First-principles data

ZnMg2S2Se (Cmc21) was studied in PBEsol, where its V/N equals 22.5 Å3/atom.
Within r2SCAN, Zn substituting for B (site 4 of 4) in B3Si (C2/m) (1 in 48) is found to have an a-axis lattice constant of 10.55 Å, a b lattice parameter of 12.58 Å, a c-axis lattice parameter of 6.264 Å, a mean dopant–neighbour distance over the 6 closest atoms of 2.069 Å and a volume change per atom of 1.585 %.
a (110)-oriented InAuHf surface (I4/mmm) (9.5 Å film) was studied in SOGGA (remark: doubtful: it includes the strain energy of another functional's geometry), where its surface energy γ equals 1.35 J m⁻².
Within r2SCAN+D4, a (001)-oriented Sr2NF surface (Fd-3m) (5.3 Å film) is found to have an electron affinity of 1.47 eV.
InCdAgSe3 (Cm) was studied in HSE12s, where its computed Eg equals 0.89 eV.
Within vdW-DF3-opt1, Zr4AuIn3 (P4/mmm) is found to have a density of states within about 0.2 eV of the Fermi energy of 0.718 states/eV per atom.
A Ge_Si center in SnZn2SiP4 (I-4) (1 in 5) was studied in r2SCAN, where its energy of substitution equals 0.46 eV.
A neutral Cu-on-Sn antisite (site 1 of 2) in Au4CuSn3 (P-6m2) (32-atom cell, from the pure elements) was studied in PBEsol (remark: doubtful), where its E_form equals 0.92 eV.
Within PET-OMat-S (machine-learned potential), IrRhPd (P-3m1) (remark: without LO-TO splitting) is found to have a maximum zone-center phonon frequency (no LO-TO splitting) of 222 cm⁻¹.
Within r2SCAN, a (010)-oriented Al2Zn2Mg7 surface (C2/m) (8.2 Å film) is found to have a vacuum work function of 3.51 eV.
AuCsTe2Se (C2/c) was studied in HSE06, where its closest atom–atom distance equals 2.593 Å.
Within LDA, a Pt_Pd center in PdMgSrSi2 (I-4m2) (1 in 5) (remark: doubtful: it includes the strain energy of another functional's geometry) is found to have an energy of substitution of -0.44 eV.
A Sb_P center (4-fold site) in MgP4 (P21/c) (1 in 32) was studied in DD-r2SCANH, where its computed largest energy gap near the Fermi level equals 1.145 eV and its computed E_gap (HOMO-LUMO) equals 1.145 eV.
a (110)-oriented InTa3 surface (P4/mmm) (4.8 Å film) was studied in r2SCAN, where its vacuum work function equals 4.81 eV.
Fe2Pd8Sb (C2/m) was studied in HSE03, where its computed Eg equals 0.00 eV.
The (100) surface of Tl2ZnSiTe4 (I-42m) (8.3 Å film) was studied in LDA, where its computed Eg (direct) equals 0.782 eV.
SnRu4La4GeSi2 (I4mm) was studied in optB88-vdW (remark: doubtful: it includes the strain energy of another functional's geometry), where its heat of formation equals -0.56 eV per atom.
Rh8Ti (I4/mmm) was studied in PET-OMat-S (machine-learned potential), where its G_VRH equals 123.5 GPa, its VRH-averaged elastic modulus E equals 314.4 GPa, its elastic tensor component C11 equals 423.2 GPa, its elastic tensor component C12 equals 94.97 GPa, its elastic tensor component C13 equals 175.8 GPa and its elastic tensor component C33 equals 337.7 GPa.
Mn5Ta4Ti (P4/mmm) was studied in PET-OMat-S (machine-learned potential), where its G_VRH equals 95.55 GPa, its VRH-averaged elastic modulus E equals 249.5 GPa, its elastic tensor component C11 equals 402.8 GPa, its elastic tensor component C12 equals 121.9 GPa, its elastic tensor component C13 equals 119.0 GPa and its elastic tensor component C33 equals 401.5 GPa.
The (100) surface of SrAuZnSi2 (I-4m2) (8.5 Å film) was studied in LDA, where its density of states within about 0.2 eV of the Fermi energy equals 0.364 states/eV per atom.
Within r2SCAN, IrSr3O6 (P21/c) (remark: not the ground state) is found to have an a-axis lattice constant of 5.816 Å, a b lattice parameter of 6.056 Å and a c-axis lattice parameter of 10.13 Å.
Within rVV10, a neutral Ge-on-Si antisite (site 3 of 3) in SnGe12Si3 (Pm) (32-atom cell, from the pure elements) (remark: doubtful: it includes the strain energy of another functional's geometry) is found to have an E_form of 0.04 eV.
PtSnTaS6 (P1) was studied in SOGGA (remark: doubtful: the cell's symmetry or starting geometry may have kept it from a lower structure), where its density of states within about 0.4 eV of the Fermi energy equals 0.332 states/eV per atom.
Mo3S2Se3Te (Cm) was studied in rVV10 (remark: without LO-TO splitting), where its maximum zone-center phonon frequency (no LO-TO splitting) equals 390 cm⁻¹.